Simulation summary

With HSE06-D3(BJ)//r2SCAN+rVV10, we obtain for the reaction Hf(NMe2)4 → HfC8H24N4(H)* (in which the surface's O-H bond parts, with what it took from the surface in brackets; Hf(NMe2)4 = tetrakis(dimethylamido)hafnium) at a full inhibitor layer of methoxytrimethylsilane (bound by SiMe3(OMe) + H* → SiC3H9* + CH4O; 2.5 per nm²), less one molecule per cell, on amorphous HfO2 surface with an OH density of 6.7 nm⁻² (1.19 nm² cell) (remark: not checked against measurements; from a constrained structure, not a true saddle; one patch of a glass that a learned potential made) an apparent activation energy relative to the separated reactants of -0.84 eV, an activation energy from the adsorbed state of 0.36 eV and a change in transition-state energy due to the inhibitor (inhibited − uninhibited, most favorable site on each) of 1.64 eV.
Calculations on an O atom (bonded to 1 In and 3 Ga; to 1 In and 2 Ga without the defect; 2.88 Å from the defect) at interstitial H (charge -1; as a hydroxyl; nearest metals In at 2.3 Å, Ga at 2.5 Å, In at 2.5 Å, Ga at 2.8 Å and Zn at 3.0 Å) in a-InGaZnO4 (cooling rate 3 K/ps) with LAK on r2SCAN geometries (remark: such values missed their lab check; a learned potential made the glass; metals trap two of the electrons, and in HSE06 such forms are almost never as stable as charge +1) yield a ¹⁷O quadrupole coupling C_Q (eQV_zz/h) of 1.71 MHz.
Calculations on HBr/α-quartz SiO2(0001), geminal silanol density 9.7 nm⁻² (coverage 0.70 per nm², intact) with r2SCAN+rVV10 yield an E_def,surf of 0.03 eV, an E_def(adsorbate) of 0.00 eV, an interaction energy between the deformed adsorbate and the deformed surface of -0.31 eV, an adsorption energy contribution from nonlocal vdW correlation of -0.12 eV, a ZPE change on adsorption of 0.04 eV and a highest harmonic wavenumber of the adsorbate of 2496 cm^-1.
Calculations on the reaction MoO2Cl2 → MoOCl2* + O* at a full inhibitor layer of butylphosphonic acid (bound by BuPO3H2 → PC4H10O3* + ½ H2; 5.7 per nm²) on pristine Ru(0001) (1.57 nm² cell) with rev-vdW-DF2//r2SCAN+rVV10 (remark: not checked against measurements; an inhibitor lifts off the surface, over an unknown barrier; includes a rearrangement of the surface; other bonds change too; the inhibitors move aside, over an unknown barrier; the reference layer relaxed to a lower form; the top may be a constrained point on the way into the layer) yield an apparent activation energy relative to the separated reactants of 1.35 eV and a change in transition-state energy due to the inhibitor (inhibited − uninhibited, most favorable site on each) of 3.87 eV.
With optB88-vdW//rev-vdW-DF2, we obtain for SiH4* → SiH3* + H* on Mo(110) precovered with 6.2 Br/nm² (1.12 nm² cell) (remark: the same calculation in rev-vdW-DF2 missed its lab check on clean surfaces' barriers) an apparent activation energy relative to the gas-phase reactant of -0.99 eV.
With r2SCAN+rVV10, we obtain for a 180° wall with an (010) wall plane in the polar o-phase (Pca2_1) of Zr0.806Ti0.194O2 (with the tetragonal pattern kept and the polar layers in register, one random arrangement of 216 sites) an avg. Zr bond length, mid-domain of 2.162 Å, an avg. Ti bond length, mid-domain of 2.029 Å, a l_av(Zr), domain wall of 2.219 Å and a l_av(Ti), domain wall of 1.987 Å.
Calculations on GaCl3 adsorbed on amorphous Al2O3 with 7.2 OH per nm² (1.11 nm² cell, gas at 10 Pa) with transition-state theory on rev-vdW-DF2//r2SCAN+rVV10 (remark: not checked against measurements; includes a surface proton's move; one patch of a glass that a learned potential made; the slab has a lower form) yield a log10 θ_eq of the intact molecule at 250 °C, neglecting reactions of 0.0.
Calculations on a twofold-coordinated N with a dangling bond (bonded to two Si) near Si3N4/Al0.25Ga0.75N interfaces on polar Al0.25Ga0.75N faces (1.8 Å into the amorphous Si3N4 from interface 2, the N face, (000-1), of Al0.25Ga0.75N against Si3N4, total charge 0, reaction: among the atoms of N• + H2, a step that breaks N-H and N-H and forms N-Si, N-H and Si-H) with HSE06 + transition-state theory with a kT/h prefactor (remark: one path at one site in one model; a more direct path may be much lower; the dangling bond's spin starts on another atom; more than one step, with one saddle converged; the products have a lower arrangement; not checked against measurements) yield a log10 of the ZPE-corrected reverse rate constant in s⁻¹ at 125 °C of 10.3 and a log10 of the ZPE-corrected reverse rate constant in s⁻¹ at 400 °C of 11.6.
With rev-vdW-DF2, we obtain for WOF4* → WF4* + O* on W(110) (remark: this method puts whole depositions too far uphill) a reaction energy E_rxn, non-interacting separate adsorbates of -0.96 eV.
With HSE06 on r2SCAN geometries (VASP), we obtain for Cu_i at the (111) ESF in Si (Fd-3m) (charge +1) (remark: not checked against measurements; the reference site may not be converged) an E_seg at the lowest-energy site in or beside the fault (negative means bound) of -0.040 eV.